DFT results

B33 ZrCu / DFT-r2SCAN / density of states N(E) averaged over approximately EF ± 0.2 eV 0.894 states/eV per atom / average vF 2.476 10⁵ m/s
FeMnNb in No. 74, -1% uniaxial deformation along [100] / DFT-PBEsol / density of states N(E) averaged over approximately EF ± 0.2 eV 1.268 states/eV per atom / strain-induced change in total energy 1.135 meV atom⁻¹ / uniaxial normal stress (compression negative) -2.913 GPa
Ti3MoAl2 in P-3m1, +0.75% uniaxial strain along [0001] / DFT-HSE06 (remark: doubtful: the average over energy may be far from the value at the Fermi level itself, and can even change the other way) / density of states N(E) averaged over approximately EF ± 0.2 eV 0.210 states/eV per atom
LiNi5P in No. 123 / DFT-PBEsol / density of states N(E) averaged over approximately EF ± 0.2 eV 1.079 states/eV per atom / spin polarisation near the Fermi level -21.55 % / largest on-site spin moment 0.162 μ_B
Nb2C (niobium hemicarbide) in No. 58 / vdW-DF-cx / density of states N(E) averaged over approximately EF ± 0.2 eV 0.461 states/eV per atom
HgO in P63mc / rev-vdW-DF2 / density of states N(E) averaged over approximately EF ± 0.2 eV 0.088 states/eV per atom
Pt2VSSe5 in No. 156 / vdW-DF-cx / density of states N(E) averaged over approximately EF ± 0.2 eV 0.426 states/eV per atom / spin polarisation near the Fermi level 67.63 % / largest on-site spin moment 1.502 μ_B
Sc2SiSe in No. 166 / TM / density of states N(E) averaged over approximately EF ± 0.2 eV 0.257 states/eV per atom / average vF 4.947 10⁵ m/s
IrBa in No. 63 / DFT-r2SCAN / density of states N(E) averaged over approximately EF ± 0.2 eV 0.516 states/eV per atom / energy relative to the R-3m phase -7.37 meV atom⁻¹
Ru3Zr3Ge2Si in No. 189 / optB88-vdW / density of states N(E) averaged over approximately EF ± 0.2 eV 0.464 states/eV per atom
MoAs2 in C2/m, +2% biaxial strain in the (010) plane / DFT-r2SCAN / density of states N(E) averaged over approximately EF ± 0.2 eV 0.336 states/eV per atom / strain-induced change in total energy 13.33 meV atom⁻¹ / mean in-plane stress (negative in compression) 6.163 GPa
InPd2Hf in No. 123 / DFT (LDA) / density of states N(E) averaged over approximately EF ± 0.2 eV 0.505 states/eV per atom / average vF 4.067 10⁵ m/s
TiCo4Pt in F-43m / r2SCAN+rVV10 (remark: doubtful) / density of states N(E) averaged over approximately EF ± 0.2 eV 1.101 states/eV per atom / spin polarisation near the Fermi level -56.70 % / modulus of rigidity (Hill average) 83.76 GPa / aggregate Young's modulus Y (VRH) 222.5 GPa / elastic stiffness c11 320.6 GPa / elastic stiffness c12 163.3 GPa
Ir2FeHf3 in No. 123, +1.2% (001) biaxial strain / DFT-r2SCAN (remark: doubtful) / density of states N(E) averaged over approximately EF ± 0.2 eV 0.591 states/eV per atom
PdTa7 in No. 200 / DFT-PBEsol / density of states N(E) averaged over approximately EF ± 0.2 eV 1.150 states/eV per atom / modulus of rigidity (Hill average) 81.38 GPa / aggregate Young's modulus Y (VRH) 216.9 GPa / elastic stiffness c11 360.1 GPa / elastic stiffness c12 143.6 GPa / elastic stiffness c44 67.13 GPa
AlAg3S4 in No. 121 / OFR2 / density of states N(E) averaged over approximately EF ± 0.2 eV 0.760 states/eV per atom